First-principles data

At the HSE06 level, CaBiO<sub>2</sub>I (I4mm) shows a volume of 21.6 Å³ per atom.
At the PBEsol level, HfSi<sub>2</sub>C<sub>3</sub> (P3m1) shows a formation energy of -0.11 eV per atom.
At the PBEsol level, scheelite-type ScVO4 (I41/a) (+1.5% biaxial strain in the (001) plane, other dimensions held) shows a lowest optical phonon at the zone centre (negative if imaginary) of 171.1 cm⁻¹, a mean electronic relative permittivity of 6.098, a long-wavelength refractive index (mean over directions) of 2.470 and a birefringence (extraordinary less ordinary index) of -0.174.
At the MACE-MPA-0 (machine-learned potential) level, MgBeZnTe<sub>3</sub> (Imm2) shows a highest zone-centre vibration of the computed cell of 474.9 cm⁻¹.
At the LDA level, LaYSc<sub>2</sub>Au<sub>4</sub>In<sub>4</sub> (C2/m) shows a calculated band gap of 0.00 eV.
According to HSE06, Mo<sub>2</sub>TiSi<sub>3</sub> (Amm2) has a volume of 14.1 Å³ per atom.
At the PBEsol level, Mo3AlGa2Sb3 (Fmm2) shows a lowest optical phonon at the zone centre (negative if imaginary) of 106.0 cm⁻¹.
According to OFR2, Zr<sub>2</sub>InN (R-3m) has a density of states within about 0.2 eV of the Fermi level of 0.437 states/eV per atom and a mean Fermi velocity of 3.768 10⁵ m/s.